Within MS2, SrNbF<sub>6</sub> (space group Fm-3m, no. 225) is found to have a density of states within about 0.2 eV of the Fermi energy of 1.817 states/eV per atom.
Within optB86b-vdW, Pd2MnGa (space group Fm-3m) (at 5 GPa) is found to have a density of states within about 0.2 eV of the Fermi energy of 0.490 states/eV per atom, a Fermi-surface average of v<sub>F</sub> of 6.294 10⁵ m/s, a spin polarization near the Fermi level of -21.82 % and a max. atomic spin moment m<sub>s</sub> of 3.698 Bohr magnetons.
Within LDA, Zr<sub>3</sub>Ir<sub>2</sub>Cu (space group Cmmm, no. 65) is found to have a density of states within about 0.2 eV of the Fermi energy of 0.646 states/eV per atom.
Within r2SCAN, MnAg<sub>2</sub> (space group C2/m, no. 12) (+1.5% biaxial strain in the (010) plane, other dimensions held) is found to have a density of states within about 0.2 eV of the Fermi energy of 0.411 states/eV per atom and a max. atomic spin moment m<sub>s</sub> of 4.174 Bohr magnetons.
tin disulfide (SnS<sub>2</sub>) (space group P-6m2, no. 187) (on the lattice of MoS2) was studied in r2SCAN+D3(BJ), where its density of states within about 0.2 eV of the Fermi energy equals 0.332 states/eV per atom and its Fermi-surface average of v<sub>F</sub> equals 3.884 10⁵ m/s.
Ti<sub>4</sub>Pd<sub>2</sub>Si<sub>3</sub>Ge (space group Amm2, no. 38) was studied in r2SCAN, where its density of states within about 0.2 eV of the Fermi energy equals 0.495 states/eV per atom.
V<sub>6</sub>O (space group P-31m, no. 162) (on the lattice of Ti6O) was studied in PBEsol, where its density of states within about 0.2 eV of the Fermi energy equals 1.986 states/eV per atom.
Within r2SCAN, yttrium antimonide (YSb) (space group Pm-3m, no. 221) (on the lattice of LaSb) is found to have a density of states within about 0.2 eV of the Fermi energy of 0.559 states/eV per atom.
Al<sub>3</sub>Cu<sub>2</sub>Co<sub>2</sub> (space group C2/m, no. 12) was studied in r2SCAN, where its density of states within about 0.2 eV of the Fermi energy equals 0.545 states/eV per atom.
Ti<sub>2</sub>TaW<sub>6</sub> (space group C2/m, no. 12) was studied in WC, where its density of states within about 0.2 eV of the Fermi energy equals 0.826 states/eV per atom.
Within r2SCAN, Cr<sub>3</sub>N<sub>2</sub> (space group R-3c, no. 167) is found to have a density of states within about 0.2 eV of the Fermi energy of 0.928 states/eV per atom, an isotropic shear modulus μ (Hill approximation) of 155.1 GPa, a Young's modulus (Voigt–Reuss–Hill average) of 401.7 GPa, a second-order elastic constant C<sub>11</sub> of 526.0 GPa, a second-order elastic constant C<sub>12</sub> of 174.8 GPa and a second-order elastic constant C<sub>13</sub> of 256.3 GPa.
Within mBEEF, Nb2V3Mo (space group R-3m) (-3% biaxial strain in the (0001) plane, other dimensions held) (remark: doubtful: the average over energy may be far from the value at the Fermi level itself, and can even change the other way) is found to have a density of states within about 0.2 eV of the Fermi energy of 0.727 states/eV per atom.
WTiS2Se2 (space group P-6m2) (+2.4% biaxial strain in the (0001) plane, other dimensions held) was studied in optB88-vdW (remark: doubtful: the average over energy may be far from the value at the Fermi level itself, and can even change the other way), where its density of states within about 0.2 eV of the Fermi energy equals 0.499 states/eV per atom.
Within HSEsol, Ru<sub>3</sub>Co<sub>2</sub> (space group I4/mmm, no. 139) (+2.4% uniaxial strain along [001], other dimensions held) (remark: doubtful: the cells may be in different spin or electronic states, so their differences needn't come from the stated change) is found to have a density of states within about 0.2 eV of the Fermi energy of 0.531 states/eV per atom, a spin polarization near the Fermi level of 4.86 % and a max. atomic spin moment m<sub>s</sub> of 2.148 Bohr magnetons.
Within r2SCAN, BeFe<sub>2</sub>Si (space group Fm-3m, no. 225) is found to have a density of states within about 0.2 eV of the Fermi energy of 0.789 states/eV per atom, a Fermi-surface average of v<sub>F</sub> of 3.726 10⁵ m/s, a spin polarization near the Fermi level of -73.40 % and a max. atomic spin moment m<sub>s</sub> of 0.724 Bohr magnetons.
Within AM05, Pd<sub>3</sub>Au<sub>3</sub>In<sub>2</sub> (space group Pmmm, no. 47) (-1.5% uniaxial strain along [001]) (remark: doubtful: the k-mesh, or the interpolation on it, may be too coarse) is found to have a density of states within about 0.2 eV of the Fermi energy of 0.383 states/eV per atom.
Within r2SCAN+SOC, Ba2Au3Pb4As (space group P-4m2) (on the lattice of Ba2Au3Sn4As) is found to have a density of states within about 0.2 eV of the Fermi energy of 0.389 states/eV per atom.
Within PBEsol, In<sub>2</sub>Te (space group Cm, no. 8) (remark: doubtful) is found to have a density of states within about 0.2 eV of the Fermi energy of 0.243 states/eV per atom.
PdNiAu<sub>6</sub> (space group I4/mmm, no. 139) (-2% biaxial strain in the (001) plane) was studied in r2SCAN, where its density of states within about 0.2 eV of the Fermi energy equals 0.486 states/eV per atom, its strain energy equals 2.384 meV per atom and its mean in-plane normal stress in the tension-positive convention equals -1.154 GPa.
Within MGGAC, Co<sub>2</sub>Au<sub>3</sub>In<sub>2</sub>Bi (space group Pmm2, no. 25) is found to have a density of states within about 0.2 eV of the Fermi energy of 0.357 states/eV per atom, a spin polarization near the Fermi level of -14.48 % and a max. atomic spin moment m<sub>s</sub> of 1.724 Bohr magnetons.
Within LDA, Hf<sub>2</sub>CAs (space group P6<sub>3</sub>/mmc, no. 194) (+2% biaxial strain in the (0001) plane) is found to have a density of states within about 0.2 eV of the Fermi energy of 0.460 states/eV per atom.
Within MS0, In<sub>4</sub>GaN<sub>4</sub>As (space group I-4m2, no. 119) is found to have a density of states within about 0.2 eV of the Fermi energy of 0.131 states/eV per atom.
Within optB86b-vdW, Ir<sub>3</sub>Al<sub>3</sub>Si (space group R-3m, no. 166) (on the lattice of Co3Al3Si) is found to have a density of states within about 0.2 eV of the Fermi energy of 0.360 states/eV per atom.
PdPtCu<sub>2</sub>O<sub>4</sub> (space group P2/m, no. 10) was studied in LDA, where its density of states within about 0.2 eV of the Fermi energy equals 0.745 states/eV per atom.
Within LDA, Rh2Cu4Al (space group C2/m) is found to have a density of states within about 0.2 eV of the Fermi energy of 0.404 states/eV per atom.
Ti<sub>4</sub>Ge<sub>3</sub>O (space group Cmmm, no. 65) was studied in r2SCAN, where its density of states within about 0.2 eV of the Fermi energy equals 0.655 states/eV per atom.
Within BLYP, MgLaIrGe<sub>2</sub> (space group I-4m2, no. 119) (+1.2% uniaxial strain along [001]) is found to have a density of states within about 0.2 eV of the Fermi energy of 0.516 states/eV per atom, a strain energy of 1.023 meV per atom and a tension-positive uniaxial stress of 1.188 GPa.
Within LDA, PdAu3Ga6 (space group P3m1) (at 4 GPa) is found to have a density of states within about 0.2 eV of the Fermi energy of 0.303 states/eV per atom.
Within vdW-DF3-opt2, ZrS (space group P4/nmm) (-3% biaxial strain in the (110) plane) is found to have a density of states within about 0.2 eV of the Fermi energy of 0.629 states/eV per atom, a Fermi-surface average of v<sub>F</sub> of 5.161 10⁵ m/s, a strain energy of 37.93 meV per atom and a mean in-plane normal stress in the tension-positive convention of -12.23 GPa.
Within PBEsol, Sn<sub>3</sub>Pb<sub>2</sub>Si<sub>3</sub> (space group P3m1, no. 156) (on the lattice of Sn3Ge2Si3) is found to have a density of states within about 0.2 eV of the Fermi energy of 0.141 states/eV per atom.
Within PBEsol, TaFe<sub>2</sub>Al (space group P4/mmm, no. 123) (on the lattice of VFe2Al) is found to have a density of states within about 0.2 eV of the Fermi energy of 0.365 states/eV per atom and a Fermi-surface average of v<sub>F</sub> of 2.673 10⁵ m/s.
Within mBEEF, AuAsSe (space group P2<sub>1</sub>/m, no. 11) (at 1.5 GPa) (remark: doubtful) is found to have a density of states within about 0.2 eV of the Fermi energy of 0.406 states/eV per atom.